Computed values

At the DFT-r2SCAN level, PdNi4S8 [F-43m, #216] shows a cell volume per atom of 16.7 A^3/atom. According to DFT-r2SCAN, Ge substituting for Sn in Pd6SnBi2 [Cm] (1 in 4) has a ΔE_sub of 0.72 eV. At the EAM (force field) level, AgCu4Al3 [P3m1, #156] shows a lowest ω_opt(Γ) (< 0 if imaginary) of 34.02 cm^-1. At the PBEsol+DMFT level, PdNi2Sn4 [C2/m, #12] shows a theoretical band gap Eg of 0.00 eV. At the r2SCAN+D3(BJ) level, a neutral V_Si center in MoSi [P4/nmm, #129] (32-atom cell, Mo-rich) shows a formation enthalpy of 2.46 eV. At the AM05 level, Ba2Pt6SnGe [C2/m, #12] shows a DOS near EF (about ±0.4 eV) of 0.342 states/eV per atom. At the DFT-r2SCAN level, the (100) KNa2CrO4 surface [I-42m, #121] (5.7 Å film) shows an electron affinity (EA) of 3.20 eV. According to DFT-r2SCAN, a neutral V_Ag center in Mg2Y3Ag [P4/mmm, #123] (24-atom cell) has a mean radial shift ⟨Δr⟩ of the defect's first neighbours (negative if inward) of -0.013 Å and a largest displacement magnitude among host-lattice atoms of 0.025 Å. At the DFT (LDA) level, an Al_Mn center in MnTe2 [P-3m1, #164] (1 in 9) (remark: doubtful: it includes the strain energy of another functional's geometry) shows a ΔE_sub of -0.83 eV. At the DFT-PBEsol level, LaYPdCu [F-43m, #216] shows a bulk modulus B0 of 78 GPa. At the DFT-HSE06 level, a neutral Ni vacancy (next to 12 Ni) in PdNi7 [Fm-3m] (32-atom cell, Ni-rich) (remark: doubtful: it includes the strain energy of another functional's geometry) shows a formation enthalpy of 1.74 eV. At the r2SCAN+D3(BJ) level, a neutral Nb-on-Te antisite in NbTeBr3 [P2/c] (40-atom cell, from the pure elements) shows a formation enthalpy of 0.69 eV.